Calculated properties

| formula | case | method | remark | result |
|---|---|---|---|---|
| elementary step Si2H6* ⟶ SiH3SiH2* + H* on a Rh(211) surface precovered with hexafluoroacetylacetonate at 1.7 nm⁻² | 1.78 nm² cell, hfac: hexafluoroacetylacetonate | rev-vdW-DF2 | this method missed its lab check on clean surfaces' barriers; an adsorbed state may be short-lived; only a state on top of the layer, and a chemisorbed one may have been missed; it may split as it lands; the layer has a lower arrangement that the search missed; the search may have missed a lower arrangement of the layer; the saddle is mainly another motion than the bond's breaking | activation barrier from the adsorbed reactant 0.15 eV |
| transfer of one chlorine atom from CoCl2* to the surface, leaving CoCl*, on CoAl(110) (Al/Co-terminated, 5.5 preadsorbed C2H5/nm²) | periodic surface cell of 0.91 square nanometres | optB88-vdW//rev-vdW-DF2 | the same calculation in rev-vdW-DF2 missed its lab check on clean surfaces' barriers; the layer rearranges into a higher form than its reference, and a lower one may exist; the saddle has no imaginary mode on a rigid slab; the search may have missed a lower arrangement of the layer | activation barrier from the adsorbed reactant 0.04 eV |
| H abstraction from the hfac ligand, Ir(hfac)(CO)2* → Ir(CF3C(O)CC(CF3)O)(CO)2* + H*, on Zn-covered Ir(111) (15.5 nm⁻²) | 1.61 nm² cell, hfac: hexafluoroacetylacetonate | optB88-vdW//rev-vdW-DF2 | the same calculation in rev-vdW-DF2 missed its lab check on clean surfaces' barriers | activation barrier from the adsorbed reactant 2.34 eV; energy of the transition state relative to the gas-phase reactant 1.02 eV |
| reaction Ru(EtCp)2* → Ru(EtCp)* + (EtCp)* on Ru(10-15) precovered with 5.9 O per nm² | periodic surface cell of 1.69 square nanometres | r2SCAN+rVV10//rev-vdW-DF2 | the same calculation in rev-vdW-DF2 missed its lab check on clean surfaces' barriers; the layer rearranges into a higher form than its reference, and a lower one may exist; an adsorbate's ring lies on the surface, and has nearly left its metal; an adsorbed state may be short-lived; the search may have missed a lower arrangement of the layer | activation barrier from the adsorbed reactant 0.59 eV |
| the reaction SiH3N(CH3)2* → N(CH3)2* + SiH3* on Si-terminated tetragonal WSi2(112) precovered with 14.5 Si per nm² | 1.24 nm² cell | optB88-vdW//rev-vdW-DF2 | the same calculation in rev-vdW-DF2 missed its lab check on clean surfaces' barriers; the search may have missed a lower arrangement of the layer | activation barrier from the adsorbed reactant 0.53 eV; energy of the transition state relative to the gas-phase reactant -0.69 eV; energy of the transition state less that on the clean surface, both relative to the gas 0.00 eV |
| the reaction Si2H6* → SiH3SiH2* + H* on Co/Si-terminated CoSi(100) precovered with 2.6 acac per nm² | 1.56 nm² cell, acac: acetylacetonate | rev-vdW-DF2 | this method missed its lab check on clean surfaces' barriers; the surface itself rearranges; the layer rearranges into a higher form than its reference, and a lower one may exist; it may split as it lands | activation barrier from the adsorbed reactant 0.24 eV |
| reaction Ru(acac)2(CO)2* → Ru(CH3C(O)CC(CH3)O)(acac)(CO)2* + H* on Al-terminated RuAl(100) precovered with 11.2 H per nm² | 1.61 nm² cell, acac: acetylacetonate | optB88-vdW//rev-vdW-DF2 | the same calculation in rev-vdW-DF2 missed its lab check on clean surfaces' barriers; the barrier may be far too high, as the path may not begin at the reactant's lowest pose | activation barrier from the adsorbed reactant 2.16 eV; energy of the transition state less that on the clean surface, both relative to the gas 0.06 eV |
| bond-breaking step MoOF4* → MoF4* + O* on silicon-precovered molybdenum (110), 10.7 Si nm⁻² | periodic surface cell of 1.12 square nanometres | RPBE//rev-vdW-DF2 | the path may rise further; only an estimate, as no saddle converged; further bonds break past the saddle | activation barrier from the adsorbed reactant 0.35 eV; energy of the transition state relative to the gas-phase reactant 0.12 eV |
| CHCC* splitting into CH* and C2* on the (110) facet of D0₂₃-ZrAl3, Al-terminated | - | optB88-vdW//rev-vdW-DF2 | the same calculation in rev-vdW-DF2 missed its lab check | activation barrier from the adsorbed reactant 1.51 eV |
| reaction AlCpI2* → AlI2* + (Cp)* on Al/Rh-terminated RhAl(110) | - | rev-vdW-DF2 | this method missed its lab check; an adsorbate's ring lies on the surface, and has nearly left its metal; the barrier may be far too high, as the path may not begin at the reactant's lowest pose; only an estimate, as no saddle converged | activation barrier from the adsorbed reactant 0.33 eV |
| reaction NiCp2* → Ni(Cp)* + (Cp)* on Ni/Si-terminated NiSi(111) precovered with 3.9 I per nm² | periodic surface cell of 1.54 square nanometres | rev-vdW-DF2 | this method missed its lab check on clean surfaces' barriers; the layer rearranges into a higher form than its reference, and a lower one may exist; DFT didn't follow the whole path | activation barrier from the adsorbed reactant 1.21 eV |
| Al(CH3)Cl2* dissociating to AlCl2* + CH3* on Al/Cu-terminated θ-CuAl2 (101) | - | optB88-vdW//rev-vdW-DF2 | the same calculation in rev-vdW-DF2 missed its lab check | activation barrier from the adsorbed reactant 0.56 eV; energy of the transition state relative to the gas-phase reactant -0.88 eV |
| the reaction Ti(CH3)2Cp2* → Ti(cyclo[CCHCHCHCH])(CH3)2(Cp)* + H* on Si/Ti-terminated C54-TiSi2(131) (axes a < b < c) | - | r2SCAN+rVV10//rev-vdW-DF2 | the same calculation in rev-vdW-DF2 missed its lab check | activation barrier from the adsorbed reactant 0.97 eV; energy of the transition state relative to the gas-phase reactant -1.03 eV |
| reaction Al(C2H5)(Cp)* → Al(C2H5)* + (Cp)* on Al/Sc-terminated Al3Sc(111) | - | optB88-vdW//rev-vdW-DF2 | the same calculation in rev-vdW-DF2 missed its lab check | activation barrier from the adsorbed reactant 0.17 eV |
| reaction IrCl(CO)3* → IrCl(CO)2* + CO* on Si-terminated IrSi(011) (axes b < a < c) precovered with 10.2 H per nm² | periodic surface cell of 1.57 square nanometres | r2SCAN+rVV10//rev-vdW-DF2 | the same calculation in rev-vdW-DF2 missed its lab check on clean surfaces' barriers; the layer rearranges into a higher form than its reference, and a lower one may exist | activation barrier from the adsorbed reactant 0.01 eV; energy of the transition state relative to the gas-phase reactant -2.49 eV; energy of the transition state less that on the clean surface, both relative to the gas 0.93 eV |
| bond scission in SiBr3CH3* yielding SiBr2CH3* + Br* on Si-terminated HfSi(210) (axes chosen so that b < c < a) | - | r2SCAN+rVV10//rev-vdW-DF2 | the same calculation in rev-vdW-DF2 missed its lab check; the saddle is mainly another motion than the bond's breaking | activation barrier from the adsorbed reactant 0.20 eV; energy of the transition state relative to the gas-phase reactant -0.71 eV |
| the reaction Si2H6* → SiH3SiH2* + H* on Si-terminated Mo3Si(110) precovered with 3.7 PF3 per nm² | 1.35 nm² cell | RPBE//rev-vdW-DF2 | the layer rearranges into a higher form than its reference, and a lower one may exist; the reactant is unbound in this method, so this means little | activation barrier from the adsorbed reactant 0.13 eV |
| reaction Hf(cyclo[C(CH2)CHCHCHCH])(MeCp)* → Hf(MeCp)* + cyclo[C(CH2)CHCHCHCH]* on Hf/N-terminated HfN(100) | - | optB88-vdW//rev-vdW-DF2 | the same calculation in rev-vdW-DF2 missed its lab check; an adsorbate's ring lies on the surface, and has nearly left its metal; the barrier may be far too high, as the path may not begin at the reactant's lowest pose; DFT didn't follow the whole path | activation barrier from the adsorbed reactant 1.42 eV |
| decomposition of surface-bound NH2N to surface-bound NHN and hydrogen adatom on Pt(111) | - | r2SCAN+rVV10//rev-vdW-DF2 | the same calculation in rev-vdW-DF2 missed its lab check | activation barrier from the adsorbed reactant 1.02 eV |
| dissociation of adsorbed cyclo[C(CH3)(SiCl3)CHCHCHCH] into adsorbed methylcyclopentadienyl (MeCp) and adsorbed SiCl3 on the Sc/Si-terminated (010) surface of ScSi, with lattice axes c < a < b | - | r2SCAN+rVV10//rev-vdW-DF2 | the same calculation in rev-vdW-DF2 missed its lab check; the path may rise further; the barrier may be far too high, as the path may not begin at the reactant's lowest pose; only an estimate, as no saddle converged | activation barrier from the adsorbed reactant 0.29 eV; energy of the transition state relative to the gas-phase reactant -1.24 eV |
| reaction Al(C2H5)2(Cp)* → Al(C2H5)2* + (Cp)* on Al/Cu-terminated η2-CuAl(001) (axes b < c < a) | - | r2SCAN+rVV10//rev-vdW-DF2 | the same calculation in rev-vdW-DF2 missed its lab check; an adsorbate's ring lies on the surface, and has nearly left its metal | activation barrier from the adsorbed reactant 0.21 eV |
| the reaction CH3CH(CH3)O* → CH3CHCH3* + O* on N/Ti-terminated TiN(100) | - | rev-vdW-DF2 | this method missed its lab check | activation barrier from the adsorbed reactant 1.81 eV |
| splitting of chemisorbed CH3CH(CH3)CH3 into adsorbed CH3CH(CH2)CH3 and a hydrogen adatom on Al-terminated Ni2Al3(10-11) | - | RPBE//rev-vdW-DF2 | the reactant is unbound in this method, so this means little | activation barrier from the adsorbed reactant 1.30 eV |
| the reaction SiCl4* → SiCl3* + Cl* on Si-terminated CoSi2(111) precovered with 6.3 CH2CHCH2 per nm² | 1.12 nm² cell | optB88-vdW//rev-vdW-DF2 | the same calculation in rev-vdW-DF2 missed its lab check on clean surfaces' barriers; the surface itself rearranges; the barrier may be too high, as the path starts above the reactants' lowest state; the layer rearranges into a higher form than its reference, and a lower one may exist; the search may have missed a lower arrangement of the layer; the barrier may be too low, as DFT didn't follow the whole path | activation barrier from the adsorbed reactant 2.32 eV |